Calculated properties

crystal  system  method  remark  energy of the uncleaved crystal above the bulk monoclinic phase (space group P21/c) [meV per cation]
t-HfO₂ (112) slab in vacuum (P42/nmc, 8 cation layers)  reference cell for hkl: 3.6 × 3.6 × 5.2 Å, adsorbate loading per face: 3 NH₃ per 36 Å²  LDA on r2SCAN+rVV10 geometries  not checked against measurements  114.6
polar o-phase (Pca21) ZrO₂ (111) film with 2 layers of metal ions and vacuum on both sides  polar axis [001], H₂O-covered surfaces (4 H₂O/46 Å² each)  LDA on r2SCAN+rVV10 geometries  not checked against measurements  40.1